DFT results

* rutile tin dioxide, point defect N_O, net charge -1 e: DFT (r2SCAN) (remark: such values missed their lab check, which had only other elements) mean Sn 3d BE shift vs. defect-free bulk in the initial-state approximation (2 atoms 2.0 Å from the defect centre, lower-valued of 2 groups at this distance) -0.78 eV, initial-state chemical shift of the tin 3d binding energy, referenced to the perfect lattice, for the atom with the higher value of 2 distinct kinds lying 2.0 Å from the centre of the defect -0.72 eV
* SiBrI on Si-terminated hexagonal MoSi2(10-11): optB88-vdW//rev-vdW-DF2 (remark: the same calculation in rev-vdW-DF2 missed its lab check; the surface itself rearranges; some starts fell apart, so it may be short-lived) formation energy (gas-phase reference states: HBr, SiH4, HI, H2) -2.78 eV
* a-HfO2 (6.7 OH/nm²), reaction O-H* + HfCp2Me2 → O-Hf(C5H5)Me2* + CpH (HfCp2Me2 = bis(cyclopentadienyl)dimethylhafnium) at a full inhibitor layer of aniline (bound by aniline + OH* → C6H6N* + H2O; 4.2 per nm²), less one molecule per cell,, simulation cell cross-section 1.19 nm²: r2SCAN+rVV10 (remark: a surface atom is drawn up, over an unknown barrier; an unconfirmed saddle; one patch of a glass that a learned potential made) partial charge of the reacting O atom at the transition state from Bader analysis -1.27 e, partial charge of the reacting H atom at the transition state from Bader analysis 0.42 e, partial charge of the reacting Hf atom at the transition state from Bader analysis 2.29 e, partial charge of the reacting C atom at the transition state from Bader analysis -0.20 e
* Mo native oxide, modeled as a-MoO3 with 4.1 OH/nm², pyridine adsorbed, supercell area 1.46 nm², p_gas = 10 Pa: transition-state theory on ωB97M-V//r2SCAN+rVV10 (remark: not checked against measurements; one patch of a glass that a learned potential made) log10 of the equilibrium fractional coverage of the molecular (non-dissociated) precursor state at 250 °C, ignoring its reactions -5.6
* bare Ru(0001), Br atom (bonded to H, and to Ru of the surface) of intact adsorbed HBr, coverage 0.99 per nm²: RPBE ΔSCF on r2SCAN+rVV10 geometries (remark: not checked against measurements; at best metastable, as a reacted form is lower) ΔBE(Br 3d5/2) vs. Br bonded to H in HBr(g) (adsorbate-free surface work function Φ added) -1.89 eV
* reaction Mo(C6H6)* → Mo(cyclo[CCHCHCHCHCH])* + H* on Mo(111): rev-vdW-DF2 carbon-hydrogen distance in the activated complex (bond being broken) 1.74 angstrom, abs(ν_imag) at the TS, rigid slab 780 cm^-1, net Bader charge of the adsorbate at the transition state -1.12 e, ΔZPE‡ (forward) -0.25 eV
* amorphous InGaZnO4 quenched at 270 K/ps, O atom (bonded to 2 In and 1 Zn; 2.92 Å from the defect) at interstitial H (charge +1; as a hydroxyl; nearest metals In at 2.7 Å, Zn at 2.8 Å, In at 2.8 Å, In at 3.1 Å and In at 3.1 Å): HSE06 on r2SCAN geometries (remark: such values missed their lab check; a learned potential made the glass; includes a lasting rearrangement of the glass) NQCC C_Q for ¹⁷O -5.41 MHz
* TiO2 (anatase, 8 f.u.) with Dy on 1 of the Ti sites and 1 H in interstitial positions, energetically preferred among sampled configurations, mechanically free, P1 structure, axes a ≤ b of the anatase parent cell: DFT-LDA (remark: the same calculation in PBEsol on the r2SCAN+rVV10 structure missed its lab check) a-axis high-frequency permittivity ε∞ 5.95, ε∞ along b 6.32, ε^∞_cc 5.68
* elementary step Ti(NH2)I3* → TiI3* + NH2* on TiN(100) with mixed N/Ti termination: harmonic transition-state theory on r2SCAN+rVV10//rev-vdW-DF2 (remark: the same calculation in rev-vdW-DF2 missed its lab check on barriers) log₁₀ of the forward rate constant kf (s⁻¹) at 200 °C -3.6, log₁₀ of the forward rate constant kf (s⁻¹) at 300 °C -0.6, log₁₀ of the forward rate constant kf (s⁻¹) at 400 °C 1.5, log10(k_rev/s⁻¹) at 300 °C, per site at unit coverages 10.4
* dissociation of an isolated COBr molecule into CBr and O⁻ upon capture of a free electron: PBE0-D3(BJ)//ωB97X-D3(BJ) (remark: not checked against measurements) thermodynamic energy threshold E_thr at 0 K 6.21 eV
* gas-phase ion-pair formation e⁻ + ZnMe(iPr) → ZnMe⁻ + iPr⁺ + e⁻: ωB97M-V//ωB97X-D3(BJ) (remark: not checked against measurements) thermodynamic energy threshold E_thr at 0 K 9.08 eV
* SiCH2CHCH2* → CH2CHCH2* + Si* step on the Ni-terminated δ-Ni2Si(100) slab (axes b < a < c): rev-vdW-DF2 carbon-silicon distance in the activated complex (bond being broken) 2.52 angstrom, abs(ν_imag) at the TS, rigid slab 238 cm^-1, net Bader charge of the adsorbate at the transition state 0.12 e, ΔZPE‡ (forward) -0.07 eV
* Si (silicon), (H_i–Ag_Si) defect complex, charge -1, spin 1/2, about Cs symmetry, nucleus: Si with 4 Si at 2.36 to 2.37 Å, 3.84 Å from the atom with the most spin, mean of 2 alike: PBEsol on HSE06 geometries (remark: not fully relaxed; the isotropic part lacks core polarization) ²⁹Si a_iso -28.8 MHz, axial spin-dipolar term b of the ²⁹Si A-tensor (A∥ = a_iso + 2b) -3.81 MHz
* clean W(110), C atom (bonded to 3 H and C; one of 2 alike) of intact adsorbed 3-hexyne, adsorbed at a surface density of 0.88 × 10¹⁴ per cm²: PBEsol ΔSCF on r2SCAN+rVV10 geometries (remark: not checked against measurements) core-level C 1s binding-energy shift (relative to C bonded to 3 H and C in gaseous hexyne, after adding the adsorbate-free surface's work function) -0.92 eV
* migration of the F atom deeper into C54-type TiSi2 at its Si-terminated (111) surface, axes a < b < c, the most weakly bound atom of an adsorbed layer of 10.3 F atoms/nm² (7 per cell), with the others left on the surface, from its most stable site on the surface to that up to 2.15 Å deep: rev-vdW-DF2 + harmonic transition-state theory (remark: not checked against measurements; the clean surface is partly reconstructed; the layer reconstructs the surface, and other reconstructions may be lower; a whole plane shifted sideways, so it may depend on the slab's size; the saddle leads to a state with a displaced host atom) log₁₀[k(200 °C)/s⁻¹] -31.5, log₁₀[k(300 °C)/s⁻¹] -23.7, log₁₀[k(400 °C)/s⁻¹] -18.2
* the reaction CF3C(O)CC(CF)O* → CC(O)CC(CF3)O* + F* on Al-terminated θ-CuAl2(001): rev-vdW-DF2 carbon-fluorine distance in the activated complex (bond being broken) 2.05 angstrom, abs(ν_imag) at the TS, rigid slab 189 cm^-1, net Bader charge of the adsorbate at the transition state -3.54 e, ΔZPE‡ (forward) -0.04 eV
* initially bare rutile TiO2(110), after replacing 0.9 O per nm² by 2 Br each, reaction O(surface) + Br2(g) → 2 Br(surface) + 1/2 O2(g), 1.15 nm² cell: rev-vdW-DF2//r2SCAN+rVV10 (remark: not checked against measurements; a rebuilt layer, which a real surface needn't reach; sensitive to the slab's thickness) mean energy change of the reaction on going from zero to this coverage 0.39 eV
* triclinic ordered Hf0.5Zr0.5O2 (space group P-1, no. 2), point defect P_Hf, chemically ordered alloy, elemental reservoirs (Δμi = 0 for all species): hybrid DFT (HSE06) (remark: a hybrid suits this metal reservoir poorly; not checked against measurements) defect formation energy with EF halfway between the VBM and CBM 6.28 eV, preferred defect charge q with the electron chemical potential at mid-gap 1 e, defect formation energy at the valence band maximum (q = +1) 3.55 eV, defect formation energy at the valence band maximum (q = -1) 10.11 eV
* amorphous SiO2 with 4.1 OH per nm², reaction Ru(tmm)(CO)3 → Ru(tmm)(CO)2* + CO (Ru(tmm)(CO)3 = tricarbonyl(trimethylenemethane)ruthenium) at a full inhibitor layer of acetic acid (bound by AcOH + OH* → C2H3O2* + H2O; 3.4 per nm²), less one molecule per cell,, 1.45 nm² cell, gas at 10 Pa: transition-state theory on optB88-vdW//r2SCAN+rVV10 (remark: not checked against measurements; one patch of a glass that a learned potential made; the slab has a lower form; with estimated vibrations) log k (base 10, k in s⁻¹) for the surface reaction from the adsorbed state at 250 °C -3.9
* hydroxylated α-Al2O3(0001), with 15.3 bridging OH per nm², band of the Al-O stretch of OH bonded to two Al (2 modes per cell) at the reacting site before the step O-H* + O-MoF5* → (O)2MoF4* + HF (earlier: MoF6 binds at O-H and loses F as HF), 1.4 nm² cell: rev-vdW-DF2 mean bond distance of the stretching bonds 1.811 angstrom
* single Ru adatom on the Cu_0.75Sb_0.25 top layer of Cu(111): DFT (PBEsol) (remark: not checked against measurements; the adatom is metastable, as it's lower once it enters or rearranges the surface; the added element's arrangement is assumed) adatom–surface atom exchange barrier, Eex 0.862 eV
* thermal ALD process for TaSi2 with Ta(CH3)3Cl2 as the first precursor and Si2H6 as the second reactant on Si-terminated TaSi2(10-12), doses: 10 Pa for 2 s then 100 Pa for 10 s, with 5 s purges: a mean-field microkinetic model on r2SCAN+rVV10//rev-vdW-DF2 (worse than guessing on published processes) (remark: this model missed its lab check; the model has no sink for the precursor's carbon, so any that stays limits growth; saturation is unsure, as dense layers rebuild the surface; no growth of TaSi2, with solid SiC favoured; that may be false, as this functional puts deposition too far uphill) net GPC (Si, 200 °C) 0.00 atoms/nm², net GPC (Ta, 200 °C) 0.00 atoms/nm²
* non-crystalline In–Ga–Zn oxide with [In]:[Ga]:[Zn] = 1:1:4, Zn atom (with a share of the trapped electrons; neighbours O at 2.04, 2.07 and 2.11 Å; nearest metal Zn at 2.67 Å; 1.57 Å from the defect) at an O vacancy holding one H (charge -1; as H on metal; the missing O was bonded to 1 Ga and 2 Zn; nearest metals Zn at 1.6 Å, Zn at 1.7 Å, Zn at 2.1 Å, Zn at 2.2 Å and Zn at 3.3 Å): DFT (r2SCAN) (remark: such values missed their lab check; a learned potential made the glass; it may ionize in a larger cell; metals trap two of the electrons, and in HSE06 such forms are almost never as stable as charge +1; includes a lasting rearrangement of the glass) electric quadrupole interaction constant C_Q(⁶⁷Zn) -11.5 MHz, EFG asymmetry parameter η 0.81
* hexagonal ZnO (zinc oxide) (space group P6_3mc, no. 186), WZ, (10-11)[-12-10] shear loading, other σij = 0: DFT (r2SCAN) (remark: on a k-mesh that may miss the band edges) calculated Eg at 0% strain in shear 1.23 eV, calculated Eg at 1.4% strain in shear 1.22 eV, calculated Eg at 3.5% strain in shear 1.20 eV, calculated Eg at 7% strain in shear 1.16 eV, calculated Eg at 10.5% strain in shear 1.14 eV, calculated Eg at 14% strain in shear 1.12 eV
* gas-phase dissociative ionization e⁻ + AlH(NMe3) → Al(NMe3)⁺ + H + 2 e⁻: PBE0-D3(BJ)//ωB97X-D3(BJ) (remark: not checked against measurements) thermodynamic energy threshold E_thr at 0 K 7.66 eV
* a-GaZnO (Ga:Zn = 1:2), Ga atom (bonded to 4 O; 3.39 Å from the defect) at interstitial H (charge -1; as H on metal; nearest metals Zn at 1.6 Å, Zn at 1.8 Å, Zn at 2.8 Å, Zn at 3.2 Å and Ga at 3.3 Å): DFT (r2SCAN) (remark: such values missed their lab check; a learned potential made the glass; usually not the lowest form at this charge; includes a lasting rearrangement of the glass) ⁷¹Ga quadrupole coupling constant (C_Q) 20.0 MHz, EFG asymmetry parameter η 0.29
* (-111)-oriented monoclinic ZrO2 after surface hydroxylation (4.5 × 10¹⁴ OH/cm² in bridging sites), C atom (bonded to 2 C and O) of intact adsorbed hexafluoroacetylacetone (enol), adsorbed at a surface density of 0.75 × 10¹⁴ per cm²: HSE06 ΔSCF on r2SCAN+rVV10 geometries (remark: its lab check passed, but had no case like this; at best metastable, as a reacted form is lower; a bond of the surface opens) C 1s core-electron binding energy (CEBE) from the adsorbate-free substrate's vacuum level on a scale anchored to one measured line 292.09 eV
* missing O atom with F added, near the boundary of amorphous SiO2 on amorphous InGaZnO4 (model 2), d_int = 3.4 Å (in a-InGaZnO4, from interface #2): DFT (r2SCAN) (remark: one site in one model; includes a wider rearrangement of the stack; a lower structure may be missing; not checked against measurements) binding energy of F relative to a free F atom (positive if bound), Fermi level at the VBM of amorphous InGaZnO4 4.48 eV, F binding energy with EF at midgap of a-InGaZnO4 (free-atom reference, positive = bound) 5.23 eV
* gas-phase ion-pair dissociation e⁻ + AsH2 → AsH⁺ + H⁻ + e⁻: ωB97M-V//ωB97X-D3(BJ) (remark: not checked against measurements) thermodynamic energy threshold E_thr at 0 K 11.60 eV
* one Nb atom on free-standing monolayer 1H-WSe2 with one Se vacancy in the upper face: RPBE on r2SCAN+rVV10 geometries (remark: the same calculation in r2SCAN+rVV10 missed its lab check; the top is a crossing of two electronic states) transition-state energy relative to the isolated atom, for passage through the sheet -0.89 eV, energy of the penetration transition state referenced to the adatom on the pristine sheet 0.33 eV
* an isolated pair of neutral Ar and Xe atoms, lowest electronic state found, relative to the separate atoms: scalar-relativistic CCSD(T) (remark: the same calculation in r2SCAN missed its lab check on noble gases' repulsion below 80 eV) interaction energy ΔE_int at 0.9 Å 273.2 eV, interaction energy ΔE_int at 1 Å 191.5 eV, interaction energy ΔE_int at 1.1 Å 135.8 eV, interaction energy ΔE_int at 1.2 Å 96.37 eV, interaction energy ΔE_int at 1.3 Å 68.22 eV, interaction energy ΔE_int at 1.4 Å 49.20 eV
* gaseous HfOF⁺, singlet, cation of: fluorooxohafnium: ωB97X-D3(BJ) ZPE 0.123 eV